SiO2 (amorphous) with 2.1 × 10¹⁴ OSiMe3/cm² and 2.1 × 10¹⁴ OH/cm², etch step (*O)3Si(OH) + HF(g) + NH3(g) → (*O)3SiF + H2O(g) + NH3(g) (HF replacing OH, with NH3 as the proton's relay), Si center with Si-O distances of 1.60, 1.61, 1.62 and 1.65 Å before reaction, 1.62 Å bond cleaved, 1.45 nm² simulation cell | HSE06-D3(BJ)//r2SCAN+rVV10 (remark: r2SCAN+rVV10 missed its lab check on barriers; a proton is already shared or passed in the adsorbed state; one patch of a glass that a learned potential made; one site of one small amorphous model) | activation energy E_a with respect to the adsorbed reactant state: 1.04 eV | overall barrier height (greatest energy of any state above any preceding one, desorption steps included): 1.33 eV
bond-breaking step Al(CH3)Cl* → AlCl* + CH3* on the Al/Cu-terminated (101) slab of θ-CuAl2 | harmonic transition-state theory on RPBE//rev-vdW-DF2 | log10(k_f/s⁻¹) at 200 °C: 5.1 | log10(k_f/s⁻¹) at 300 °C: 6.2 | log10(k_f/s⁻¹) at 400 °C: 7.0 | log10 of the reverse rate constant in s⁻¹ at 300 °C, per site at unit coverages: 6.1